DFT results

Within DFT-LDA, ordered Sc₀.₅Al₀.₅N [P4/mmm] ((110) in-plane biaxial strain of +1.6%) is found to have a hole mass (harmonic mean over directions) of 0.253 m_e, an energy relative to the unstrained cell of 7.179 meV/atom and a mean in-plane stress, positive in tension of 7.160 GPa.